Calculated properties

Within HSE06 on r²SCAN geometries, a Ga atom (bonded to 4 O; 2.86 Å from the defect) at interstitial H (charge -1; as a hydroxyl; nearest metals Ga at 2.4 Å, In at 2.8 Å, In at 2.8 Å, Ga at 2.9 Å and Zn at 2.9 Å) in InGaZnO4 (amorphous, low density, 5.53 g/cm³) (remark: such values missed their lab check; a learned potential made the glass; it may ionize in a larger cell; metals trap two of the electrons, and in HSE06 such forms are almost never as stable as charge +1; includes a lasting rearrangement of the glass) is found to have a ⁷¹Ga NMR quadrupolar coupling parameter C_Q of -19.6 MHz.